LDA on r2SCAN+rVV10 geometries gives a proton bound to O at the 180° domain wall on (11-20) in R3c LiTaO3 (the Y wall, charge +1, defect at (0.25, 0.625, 0.875) of the non-polar parent's rhombohedral cell, one defect per 81 Å² of wall) (remark: not checked against measurements; uncorrected for its images' field, which can attract the wall) a domain-wall step barrier through the defect, easier direction of 0.057 eV, an Eb (wall step through the defect, harder direction) of 0.073 eV, an overall migration barrier of the domain wall past the defect in the easier direction of 0.715 eV and an overall migration barrier of the domain wall past the defect in the harder direction of 0.737 eV.